1. PrCo2B2C (I4/mmm), (001) surface, ending in B over 2 Co: r²SCAN work function 5.5 eV
2. MnFe5 (Amm2), (102) surface, ending in MnFe over Fe: r²SCAN work function 4.0 eV